First-principles data

| formula | case | theory | remark | Arrhenius activation energy of the surface reaction starting from the adsorbed state at 400 °C [eV] | lg(A/s⁻¹) for the forward reaction of the adsorbed reactant, T = 400 °C | base-10 logarithm of the unimolecular rate constant from the adsorbed state in s⁻¹ at 400 °C | common logarithm of the rate coefficient for the reverse process (per second) at 400 °C | activation energy from the local Arrhenius slope for gaseous product desorption at 400 °C [eV] | log10(A_des / s⁻¹) for the gaseous product at 400 °C |
|---|---|---|---|---|---|---|---|---|---|
| amorphous SiO2 surface bearing 4.1 OH groups per nm² | reaction O-H* + MoO2Cl2 → O-MoO2Cl* + HCl at a full inhibitor layer of hexamethyldisilazane (bound by SiMe3(NHSiMe3) + H* → SiC3H9* + SiC3H11N; 2.8 per nm²), less one molecule per cell,, in-plane cell area 1.45 nm², pressure of the gas 10 Pa | transition-state theory on r2SCAN+rVV10 | not checked against measurements; one patch of a glass that a learned potential made; the slab has a lower form; with estimated vibrations | 0.61 | 12.3 | 7.7 | 9.0 | 0.42 | 15.1 |